Simulation summary

Q: What does r²SCAN give for Sc8Ag2Sn in C2/m?
A: The Sc 3d orbital occupancy per atom is 1.9, the Sc 3d-band center vs. E_F (occupied states) is -1.07 eV, the Ag 4d orbital occupancy per atom is 9.7, the Ag 4d-band center vs. E_F (occupied states) is -5.40 eV, the Sn 5s orbital occupancy per atom is 1.5 and the Sn 5s-band center vs. E_F (occupied states) is -7.71 eV.